B2 Ta1 W1 in Amm2 / r2SCAN meta-GGA / magnetic moment: 0.00 μB per atom
BiTh2N2 in I4/mmm, (105) surface / DFT (PBE) / E_surf: 0.90 J m-2
Pb3 Rh2(0001) slab in P-3m1 / r2SCAN+rVV10 / E_surf: 0.59 J m-2
Au1 Be2 Ir1(1 1 1) slab in Fm-3m / DFT (PBE) / E_surf: 1.43 J m-2